First-principles data

[r²SCAN+rVV10//rev-vdW-DF2] reaction TiI4* + SiI3* → TiI3* + SiI4* on Si-terminated TiSi(210) (axes b < c < a) (remark: this method puts whole depositions too far uphill; an adsorbate has partly split): ΔE_rxn (species adsorbed separately) = 0.04 eV
[ωB97M-V//r²SCAN+rVV10] hydroxylated α-Al2O3(0001), with 15.3 bridging OH per nm², reaction O-H* + O-SiH2I* → (O)2SiH2* + HI (later ligand exchange; following O-H* + SiH2I2 → O-SiH2I* + HI; the grafted Si is bonded to one O of the surface), 1.37 nm² cell (remark: not checked against measurements; other bonds change too): ΔE_rxn (separated products) = 0.90 eV